Calculated properties

At the r²SCAN+D3(BJ)-ATM level, Al₆P₃SbAs₂ (Cm, No. 8) (remark: doubtful) shows a mean electron mass of 0.32 electron masses. According to PET-MAD-S 1.6 (machine-learned potential), TiTaW₂Mo₄ (R3̄m, No. 166) has a shear modulus (Hill average) of 87.80 GPa, a Young's modulus (Hill average) of 228.5 GPa, an elastic constant C11 of 306.3 GPa, an elastic constant C12 of 131.6 GPa, an elastic constant C13 of 138.2 GPa and an elastic constant C33 of 295.7 GPa. According to LDA, CrSnO2 (P63/mmc) (-0.75% biaxial strain in the (11-20) plane) (remark: doubtful: the average over energy may be far from the value at the Fermi level itself, and can even change the other way) has a density of states within about 0.2 eV of the Fermi level of 0.131 states/eV per atom and a spin polarisation near the Fermi level of 23.62 %. According to GFN1-xTB (tight binding), Al3BP4 (Pmm2) has a volume of 19.0 Å³ per atom. According to r²SCAN, Ba₂YTaO₆ (C2/m, No. 12) (remark: doubtful) has a mean electron mass of 0.65 electron masses. At the PBEsol level, TaAl₂ (Pmmn, No. 59) shows an electron-phonon coupling constant λ of 0.464 and an electrons' mean free path at 300 K of 7.018 nm. According to r²SCANh, Sc₆AlN₇ (R3̄, No. 148) has a calculated band gap of 1.18 eV. At the PBEsol level, Cd3HgS3Te (R3m) (remark: doubtful: the gap is so narrow that the bands may be inverted) shows a hole mass (harmonic mean over directions) of 0.119 m_e. At the r²SCAN level, ordered In₀.₂₅Ga₀.₇₅N (Amm2, No. 38) ((001)-plane biaxial strain: +1%) shows an energy relative to the unstrained cell of 1.643 meV/atom and a mean in-plane stress, positive in tension of 2.220 GPa. According to PBEsol, Ba₂CuAgCd₂S₅ (Cm, No. 8) ((001)-plane biaxial strain: +1.5%) has an energy relative to the unstrained cell of 3.069 meV/atom and a mean in-plane stress, positive in tension of 1.424 GPa. According to HSE06, Ir₅LiAl₄ (P4/mmm, No. 123) has a density of states within about 0.2 eV of the Fermi level of 0.149 states/eV per atom. According to r²SCAN, ordered Ti₂Mg₀.₂₅Cd₀.₇₅ (C2/m, No. 12) has a transverse speed of sound in a polycrystal of 2.621 km/s and an elastic Debye temperature of 331.8 K. According to r²SCAN, BaCaZnIn (F4̄3m, No. 216) has an energy of formation of -0.34 eV per atom. At the r²SCAN level, B3PAsSb (P3m1) shows a calculated smallest direct gap of 1.648 eV. At the HISS level, BaIrNiCu (R3m) shows an elastic constant C13 of 23.71 GPa, an elastic constant C33 of 134.0 GPa, an elastic constant C44 of 7.95 GPa and a Poisson's ratio (Hill average) of 0.341. At the r²SCAN level, LiCuGa₂SeS₃ (P1, No. 1) shows a volume of 19.9 Å³ per atom. At the PBEsol level, Zr₃Nb₂TiN₆ (P3m1, No. 156) (remark: doubtful) shows a resistivity at 300 K of 67.0 μΩ cm. At the r²SCAN level, Hf₄RhCu (P4/mmm, No. 123) (lattice parameters set to Hf₄RhAu values) shows a resistivity from phonons at 300 K (in the basal plane) of 22.99 μΩ cm, a resistivity from phonons at 300 K (along c) of 59.69 μΩ cm, an electron-phonon coupling constant λ of 0.335 and an electrons' mean free path at 300 K of 6.186 nm. Measurements on NaF (Fm-3m) find a band gap of 11.5 eV (approximate). At the MS2 level, rock-salt NaF (Fm-3m) shows a calculated band gap of 6.58 eV. According to HSE06, KRbNa₂ZrS₃Se (Cm, No. 8) (remark: doubtful: the cells may differ in a second way, such as a distortion that only some of them made, so their differences needn't come from the stated change) has a calculated band gap of 3.88 eV. According to PBEsol, BaZn₃In (I4mm, No. 107) (remark: without LO-TO splitting) has a top optical phonon of 160 cm⁻¹. At the r²SCAN level, NbMoNiAl (F4̄3m, No. 216) (remark: without LO-TO splitting) shows a top optical phonon of 299 cm⁻¹. According to rev-vdW-DF2, Ag₂CuAl (P4/mmm, No. 123) has a density of states within about 0.4 eV of the Fermi level of 0.292 states/eV per atom. At the LDA level, Ba₃As₂ (P3̄m1, No. 164) (remark: doubtful: the gap is so narrow that the bands may be crossed or inverted) shows a calculated smallest direct gap of 0.286 eV. At the r²SCAN level, AgCu₂AsTe₄ (I4̄2m, No. 121) shows a density of 6.077 g/cm³, a mean distance to the nearest neighbour of 2.593 Å, a lattice constant a of 6.160 Å, a lattice constant c of 11.81 Å and a mean distance from the Te site to its 4 nearest neighbours of 2.635 Å. At the PBEsol level, SrMg₂PtGe (I4mm, No. 107) shows a resistivity times mean free path, ρλ (in the basal plane) of 22.82 10⁻¹⁶ Ω m², a resistivity times mean free path, ρλ (along c) of 10.34 10⁻¹⁶ Ω m², a Poisson's ratio (Hill average) of 0.308, a longitudinal speed of sound in a polycrystal of 4.004 km/s, a transverse speed of sound in a polycrystal of 2.107 km/s and an elastic Debye temperature of 249.9 K. According to r²SCAN, InGa₃As₃N (Pm, No. 6) has a highest zone-centre vibration of the computed cell of 561.2 cm⁻¹ and an energy of mixing from InGa3As4 and InGa3N4 in the Pm structure of 88.72 meV/atom. At the MACE-MPA-0 (machine-learned potential) level, Al₃Sb₂As (Cm, No. 8) shows a volume of 27.5 Å³ per atom. According to PBEsol, V₆Mo (R3̄, No. 148) ((0001)-plane biaxial strain: -3%) (remark: doubtful: two programs disagree under PBEsol) has a mean in-plane stress, positive in tension of -4.788 GPa. According to r²SCAN, Ga₂AlInAs₃Sb (Cm, No. 8) has a lattice constant a of 8.331 Å, a lattice constant b of 8.345 Å, a lattice constant c of 7.198 Å, a density of 5.089 g/cm³, a mean distance to the nearest neighbour of 2.506 Å and a β of the conventional cell of 125.0 °. According to LDA, MgTl₂Se₄ (P4̄2m, No. 111) has an energy of formation of -0.44 eV per atom. At the HISS level, Cd4Zn3S5Te2 (R3m) shows a volume of 25.1 Å³ per atom.